Calculated properties

Compound  Space group  Case  Theory  Remark  Result  experiment
Ba₂PtAl(112̄0)  R3m  4.4 Å thick film  PBEsol  -  surface energy 0.51 J/m²  -
Sc₂CoGa(110)  Fm3̄m  9.0 Å thick film  r2SCAN  not the ground state; doubtful  work function φ 3.66 eV  -
L12-ordered Fe₃Pt  -  substitutional Ir on the Pt site, on 1 of 8 sublattice sites  r2SCAN  -  lattice constant a 3.743 angstrom; average of the 12 shortest interatomic distances from the doping site 2.644 angstrom; relative change in mean atomic volume -0.041 %  -
delafossite silver gallium oxide  R3̄m  substitutional Al on the Ag site, on 1 of 7 sublattice sites  SCAN+rVV10  -  computed largest energy gap near the Fermi level 0.536 eV; computed gap between the highest occupied and lowest unoccupied levels 0.536 eV  undoped AgGaO2 (α, delafossite, R-3m): band gap = 2.38 eV
Ti₄AgCu₃Al₄  Amm2  neutral Ti vacancy (next to 2 Ag, 7 Al, 3 Cu and 4 Ti), relative to the pure elements, supercell of 36 atoms  HSE06  doubtful: it includes the strain energy of another functional's geometry  E_form 2.84 eV  -
InRhF₆  C2/m  -  r²SCAN-L  doubtful  electron effective mass m* 2.07 m₀  -
Sr₄Ir₂O₉  P3̄m1  -  PBEsol  -  formation energy from the elements -1.95 eV per atom  -
CoPd2  Immm  (001) surface, 12.1 Å film  r2SCAN  -  work function φ 4.38 eV  -